Calculated properties

At the ωB97M-V//ωB97X-D3(BJ) level, the gas-phase conversion of GaH(C₂H₅)₂ to GaH₂(C₂H₅) via protonolysis by H₂ with release of C₂H₆ shows a heat of reaction ΔH at 298 K of -31.1 kJ/mol, a reaction Gibbs energy ΔrG at 100 °C and 1 bar of -42.3 kJ/mol, a reaction Gibbs energy ΔrG at 200 °C and 1 bar of -45.4 kJ/mol, a reaction Gibbs energy ΔrG at 300 °C and 1 bar of -48.3 kJ/mol and a reaction Gibbs energy ΔrG at 400 °C and 1 bar of -51.0 kJ/mol.
According to r²SCAN-D4//ωB97X-D3(BJ), the metathesis reaction IrCl(CO)₃(g) + SiH₃N(CH₃)₂(g) → Ir(N(CH₃)₂)(CO)₃(g) + SiH₃Cl(g) (remark: not checked against measurements) has a heat of reaction ΔH at 298 K of 33.0 kJ/mol.
At the CCSD(T)//ωB97X-D3(BJ) level, the homogeneous gas reaction in which InCl₃ and BBr₃ swap ligands to yield InBrCl₂ and BBr₂Cl (remark: not checked against measurements) shows a heat of reaction ΔH at 298 K of -27.8 kJ/mol.
According to r²SCAN-D4//ωB97X-D3(BJ), the gas-phase abstraction SiH(N(CH3)2)3 + NH2 → SiH(N(CH2)(CH3))(N(CH3)2)2 + NH3 has a heat of reaction ΔH at 298 K of -68.2 kJ/mol.
According to r²SCAN-D4//ωB97X-D3(BJ), the gas-phase conversion of AlH(CH₃)(OH) to AlH(OH)₂ via protonolysis by H₂O with release of CH₄ has a heat of reaction ΔH at 298 K of -143.3 kJ/mol.
At the r²SCAN-D4//ωB97X-D3(BJ) level, the homogeneous gas reaction in which RhCl₃ and Ga(CH₃)₃ swap ligands to yield Rh(CH₃)Cl₂ and Ga(CH₃)₂Cl (remark: not checked against measurements; a ground state's spin is unsure) shows a heat of reaction ΔH at 298 K of -151.3 kJ/mol.
According to ωB97M-V//ωB97X-D3(BJ), the gas-phase abstraction pathway from Nb(CH₃O)₅ + O to Nb(CH₃O)₄(HCHO) + OH (remark: this method missed its lab check on transition metals' reaction enthalpies) has a heat of reaction ΔH at 298 K of -43.1 kJ/mol, a reaction Gibbs energy ΔrG at 100 °C and 1 bar of -55.2 kJ/mol, a reaction Gibbs energy ΔrG at 200 °C and 1 bar of -58.7 kJ/mol, a reaction Gibbs energy ΔrG at 300 °C and 1 bar of -62.3 kJ/mol and a reaction Gibbs energy ΔrG at 400 °C and 1 bar of -66.1 kJ/mol.
According to r²SCAN-D4//ωB97X-D3(BJ), the gas-phase protolysis Ta(CH3O)5 + N2H4 → Ta(NH2NH)(CH3O)4 + CH3OH (remark: the same calculation in ωB97M-V missed its lab check on transition metals' reaction enthalpies) has a heat of reaction ΔH at 298 K of 32.4 kJ/mol.